Calculated properties

With PBE, we obtain for a (110) slab of tetragonal AuCoMn2 (P4/mmm, no. 123) (4.2 Å thin film) (remark: not the ground state) a largest spin moment on one atom of 3.586 μB. With optB88-vdW, we obtain for the neutral point defect V_Ti in rhombohedral ordered Zr0.5Ti0.5N (R-3m, no. 166) (32 atoms per supercell) a density of states within about 0.4 eV of the Fermi level of 0.301 states/eV per atom. Calculations on a (010) slab of orthorhombic TiGeSi (Fdd2, no. 43) (6.5 Å thin film) with PBEsol yield a mean distance to the nearest neighbour of 2.584 Å, a distance between the film's outermost nuclei of 4.529 Å and a shortest distance between two atoms of 2.553 Å. With PBE, we obtain for the (100) surface of Hg4ZnTe5 (Imm2) (9.0 Å film) a theoretical band gap of 0.85 eV.